{"formula": "Cl on C's site in a stack of monoclinic HfO2(001) between Ti3AlC(001) electrodes", "case": "0.8 Å inside the electrode from interface 1, at a site bonded to 6 Ti, 7.5×10¹³ per cm²", "xc": "LAK", "remark": "one site in one model; the defect moves or rebonds away from this site; includes a wider rearrangement of the stack; far spins add noise; not checked against measurements", "formation energy at the electrode's Fermi level (against Cl2 molecules and graphite) [eV]": 1.61}
{"formula": "4H-silicon carbide", "case": "Y incorporated on the C sublattice, on the 2a site with 4 Si neighbours at a mean 1.89 Å", "xc": "r2SCAN with HSE06 band edges", "remark": "a further charge may be stable; a charge may not be stable; this method missed its lab check", "max. stable charge state q [e]": 5}
{"formula": "the gas-phase protolysis Ir(MeCp)(chd) + HI → Ir(chd)I + MeCpH", "case": "MeCpH: 1-methylcyclopentadiene, chd: 1,3-cyclohexadiene", "xc": "ωB97X-D3(BJ)", "activation entropy at 298 K and 1 bar relative to the separated reactants on the singlet surface [J/(mol K)]": -151.9, "ZPE(TS) − ΣZPE(isolated reactants) for the singlet path [kJ/mol]": 11.3}
{"formula": "cyclo[CH(SiCl)CHCHCHCH] adsorbed on Si-terminated tetragonal MoSi2(112)", "xc": "optB88-vdW//rev-vdW-DF2", "remark": "the same calculation in rev-vdW-DF2 missed its lab check; the surface itself rearranges", "E_form using HCl, SiH4, CH4 and H2 gases as references [eV]": 3.46}
{"formula": "Mo3Al", "sg": "Pm-3n", "case": "off-center N on Mo's site", "xc": "r2SCAN + defect scattering theory", "remark": "not checked against measurements; another form has nearly the same energy", "residual resistivity per atomic percent in the dilute limit [μΩ cm per at.%]": 41.5}
{"formula": "trigonal tantalum hemicarbide", "sg": "P-3m1", "case": "H in an interstitial position, most stable site, H next to 4 Ta", "xc": "DFT (r2SCAN)", "remark": "rough, from a coarse k-mesh", "trace of the relaxation volume tensor [Å^3]": 2.0}
{"formula": "bare (0001) face of ruthenium", "case": "reaction HfCp2Cl2 → C10H9Cl2Hf* + H* (by C-H scission; HfCp2Cl2 = dichlorobis(cyclopentadienyl)hafnium) at a full inhibitor layer of butanethiol (bound by BuSH → C4H9S* + ½ H2; 5.7 per nm²), less one molecule per cell,, 1.57 nm² cell", "xc": "optB88-vdW//r2SCAN+rVV10", "remark": "not checked against measurements", "ΔEr for forming the adsorbed products from the non-interacting reactants [eV]": 0.55}
{"formula": "SiH2CH3* fragmentation step giving CH3* + SiH2* on a CoSi2(110) slab with an Co/Si mixed termination", "xc": "RPBE//rev-vdW-DF2", "activation energy (Ea) relative to the adsorbed reactant state [eV]": 1.34}